Computed values

monoclinic Si3C5 in #8 by rev-vdW-DF2 (remark: doubtful) => harmonic mean of the directional hole effective masses 0.566 m_0
rhombohedral K2TaNbO6 in #160, +2.25% biaxial strain in the (0001) plane, other dimensions held by DFT (r2SCAN) (remark: doubtful) => harmonic mean of the directional hole effective masses 1.695 m_0
hexagonal Ge3Si3N8 in #174, -3% biaxial strain in the (0001) plane, other dimensions held by DFT-PBE => harmonic mean of the directional hole effective masses 1.491 m_0, strain energy per atom 31.97 meV/atom, mean biaxial stress (tension positive) -15.21 GPa
Y2AgCuCl8 in P-4 by PW91 (remark: doubtful) => harmonic mean of the directional hole effective masses 3.736 m_0
monoclinic La2ScAlO6 in #12, +3% biaxial strain in the (100) plane by DFT (r2SCAN) => harmonic mean of the directional hole effective masses 1.649 m_0, strain energy per atom 22.75 meV/atom, mean biaxial stress (tension positive) 9.931 GPa
InAl5N6 in Cm, -1.2% biaxial strain in the (100) plane by vdW-DF-cx (remark: doubtful) => harmonic mean of the directional hole effective masses 0.929 m_0
tetragonal HfTiSiGeO8 in #119, on the lattice of HfZrSiGeO8 by mBJ => harmonic mean of the directional hole effective masses 3.229 m_0
6H-SiC in #186 by mBJ => harmonic mean of the directional hole effective masses 0.612 m_0; vs measured: hole mass 1 m_e (6H)
monoclinic Pb2HfGeN4 in #8 by GLLB-SC => harmonic mean of the directional hole effective masses 0.990 m_0
orthorhombic PbZnSSe in #25 by GLLB-SC => harmonic mean of the directional hole effective masses 0.585 m_0
Ca3P2 in P-3m1, +2% uniaxial strain along [11-20] by DFT (LDA) => harmonic mean of the directional hole effective masses 0.358 m_0, strain energy per atom 1.444 meV/atom, σ (uniaxial, tension positive) 1.002 GPa
monoclinic HfZrSi2O8 in #6, on the lattice of HfZrTi2O8 by DFT-PBEsol (remark: doubtful) => harmonic mean of the directional hole effective masses 4.789 m_0
Ge3Si7 in R3m by DFT-PBEsol (remark: doubtful: the gap is so narrow that the bands may be inverted) => harmonic mean of the directional hole effective masses 0.164 m_0
CaPbTi2O6 in I-42m by DFT-PBEsol (remark: doubtful) => harmonic mean of the directional hole effective masses 1.085 m_0
MgGaAlO4 in Imma, -0.8% uniaxial strain along [100] by DFT-PBEsol => harmonic mean of the directional hole effective masses 1.642 m_0, strain energy per atom 0.582 meV/atom, σ (uniaxial, tension positive) -2.053 GPa
orthorhombic MgNb2O6 in #60, +0.75% shear strain between [100] and [010] by DFT-PBEsol => harmonic mean of the directional hole effective masses 2.125 m_0, strain energy per atom 0.141 meV/atom, shear stress σs 0.513 GPa
tetragonal LuTaO4 in #115 by DFT (LDA) (remark: doubtful) => harmonic mean of the directional hole effective masses 1.267 m_0
cubic Ba2PbHfO6 in #225 by PW91 (remark: doubtful) => harmonic mean of the directional hole effective masses 1.303 m_0
rhombohedral Ge7SeTe6 in #146 by DFT (r2SCAN) => harmonic mean of the directional hole effective masses 0.208 m_0
Sr2AlBiO6 in Fm-3m, at 6 GPa by rev-vdW-DF2 (remark: doubtful) => harmonic mean of the directional hole effective masses 0.958 m_0
Ruddlesden-Popper Sr2MnO4, +2% uniaxial strain along [110] by DFT-PBEsol => harmonic mean of the directional hole effective masses 1.969 m_0, largest atomic spin magnetic moment 2.549 μ_B, strain energy per atom 3.248 meV/atom, σ (uniaxial, tension positive) 4.296 GPa; vs measured: unstrained Sr2MnO4 (K2NiF4 type, I4/mmm): ordered moment 2.42 μB (for Mn, along c, neutron diffraction)
ScGaInAlO6 in Cm, +1.6% uniaxial strain along [010], other dimensions held by DFT-PBEsol (remark: doubtful) => harmonic mean of the directional hole effective masses 1.984 m_0
monoclinic Ge5STe4 in #8, +2.4% biaxial strain in the (001) plane by DFT-PBEsol (remark: doubtful: the gap is so narrow that the bands may be inverted) => harmonic mean of the directional hole effective masses 0.144 m_0
HfZrGe2O8 in Pmm2 by DFT-PBE => harmonic mean of the directional hole effective masses 1.720 m_0
tetragonal Ba2TiSnO6 in #123, +1.2% uniaxial strain along [001] by SCAN (remark: doubtful) => harmonic mean of the directional hole effective masses 1.167 m_0
monoclinic NaCrSe2 in #12, at 1 GPa by mBJ (remark: not the ground state) => harmonic mean of the directional hole effective masses 0.535 m_0, largest atomic spin magnetic moment 2.754 μ_B; vs measured: NaCrSe2 (R-3m) at ambient pressure: ordered moment 2.36 μB (for Cr, powder neutron diffraction)
Ge2SeTe, isolated sheet, +1% biaxial strain in its plane by rev-vdW-DF2 => harmonic mean of the directional hole effective masses 0.157 m_0, strain energy per atom 1.448 meV/atom, average in-plane stress σ2D (+ tensile, − compressive) 1.139 N/m
monoclinic Al6P3As2Sb in #5, +2.4% shear strain between [010] and [001] by DFT-PBEsol => harmonic mean of the directional hole effective masses 0.272 m_0, strain energy per atom 2.111 meV/atom, shear stress σs 1.246 GPa
trigonal GaAl2AsSb2 in #156 by DFT (LDA) => harmonic mean of the directional hole effective masses 0.119 m_0, modulus of rigidity (Hill average) 35.83 GPa, VRH Young's modulus 89.91 GPa, single-crystal elastic constant C11 114.9 GPa, single-crystal elastic constant C12 37.31 GPa
rhombohedral LiGaS2 in #160 by mBJ => harmonic mean of the directional hole effective masses 0.747 m_0
orthorhombic Y3GeN3O2 in #42, +1.5% biaxial strain in the (001) plane, other dimensions held by DFT (r2SCAN) => harmonic mean of the directional hole effective masses 1.009 m_0, strain energy per atom 6.208 meV/atom, mean biaxial stress (tension positive) 5.450 GPa
β-GaAlO3 by DFT-PBE => harmonic mean of the directional hole effective masses 4.275 m_0